Simulation summary

[PBE] PtPdGeSi [Pmn2_1], (100)-oriented surface, 7.1 Å thick layer: density of states within about 0.2 eV of the Fermi level = 0.391 states/eV per atom
[r2SCAN+rVV10] Al3CuLa, (100) film, thickness ~8 Å, Ni replacing the outermost Cu atoms: density of states within about 0.2 eV of the Fermi level = 0.637 states/eV per atom
[PBE] NiCoGe2Si2 [R3m], (11-20)-oriented surface, 7.8 Å thick layer: density of states within about 0.2 eV of the Fermi level = 0.432 states/eV per atom
[PBEsol] hcp Rh [P63/mmc], (11-20) surface, 9.5 Å film: density of states within about 0.2 eV of the Fermi level = 1.916 states/eV per atom
[PBEsol] Heusler AlRu2Ta, (110)-oriented surface, 8.7 Å thick layer: density of states within about 0.2 eV of the Fermi level = 0.551 states/eV per atom
[PBEsol] CuNiSi [F-43m]: density of states within about 0.2 eV of the Fermi level = 0.482 states/eV per atom, mean Fermi velocity = 8.185 10⁵ m/s, shear modulus (Hill average) = 19.63 GPa, Young's modulus (Hill average) = 56.58 GPa, elastic constant C11 = 185.2 GPa, elastic constant C12 = 147.4 GPa
[PBE] B31 rhodium germanide, (100)-oriented surface, 5.7 Å thick layer (remark: doubtful): density of states within about 0.2 eV of the Fermi level = 0.658 states/eV per atom
[PBEsol] RuNiAl2 [P4/mmm]: density of states within about 0.2 eV of the Fermi level = 0.351 states/eV per atom, mean Fermi velocity = 5.318 10⁵ m/s, shear modulus (Hill average) = 108.7 GPa, Young's modulus (Hill average) = 274.4 GPa, elastic constant C11 = 303.2 GPa, elastic constant C12 = 141.2 GPa
[r2SCAN] NiPtV [Pmmm], (110)-oriented surface, 8.5 Å thick layer: density of states within about 0.2 eV of the Fermi level = 1.062 states/eV per atom
[PBEsol] L10 GaTi, (110)-oriented surface, 3.9 Å thick layer: density of states within about 0.2 eV of the Fermi level = 2.108 states/eV per atom
[PW91] AlGaSr [P-6m2]: density of states within about 0.2 eV of the Fermi level = 0.531 states/eV per atom, mean Fermi velocity = 4.668 10⁵ m/s
[PBE] NiAs-type SnCu [P63/mmc], (11-20) surface, 6.2 Å film: density of states within about 0.2 eV of the Fermi level = 0.536 states/eV per atom
[PBE+D3(BJ)] NbMoS4 [Cm]: density of states within about 0.2 eV of the Fermi level = 0.489 states/eV per atom
[PBE] TiTe2 (titanium ditelluride) [Fd-3m], (001)-oriented surface, 5.4 Å thick layer (remark: doubtful): density of states within about 0.2 eV of the Fermi level = 0.162 states/eV per atom
[r2SCAN] Si3C [Imm2], (110)-oriented surface, 12.9 Å thick layer: density of states within about 0.2 eV of the Fermi level = 0.155 states/eV per atom
[r2SCAN] IrTiSi2 [P2_1/m], (010)-oriented surface, 6.0 Å thick layer: density of states within about 0.2 eV of the Fermi level = 0.623 states/eV per atom
[MS2] CoPtGeSi [P21], (100) surface, 9.6 Å film: density of states within about 0.2 eV of the Fermi level = 0.533 states/eV per atom
[PBEsol] C54 titanium disilicide, (001)-oriented surface, 8.5 Å thick layer: density of states within about 0.2 eV of the Fermi level = 0.732 states/eV per atom
[LDA] α-lanthanum dicarbide, (001)-oriented surface, 9.8 Å thick layer: density of states within about 0.2 eV of the Fermi level = 0.372 states/eV per atom
[PBE] Si6C3SnGe2 [Cm], (010) surface, 10.8 Å film: density of states within about 0.2 eV of the Fermi level = 0.243 states/eV per atom
[r2SCAN] B11 AgZr, (001)-oriented surface, 6.5 Å thick layer: density of states within about 0.2 eV of the Fermi level = 1.983 states/eV per atom
[PBEsol] Ru2ZnSi [P4/mmm]: density of states within about 0.2 eV of the Fermi level = 0.880 states/eV per atom, mean Fermi velocity = 3.904 10⁵ m/s, shear modulus (Hill average) = 110.2 GPa, Young's modulus (Hill average) = 285.4 GPa, elastic constant C11 = 371.4 GPa, elastic constant C12 = 184.4 GPa
[revPBE] Ag [R-3m], (0001) surface, 21.0 Å film: density of states within about 0.2 eV of the Fermi level = 0.295 states/eV per atom
[PW91] MoW6 [R-3], (11-20)-oriented surface, 6.0 Å thick layer: density of states within about 0.2 eV of the Fermi level = 1.022 states/eV per atom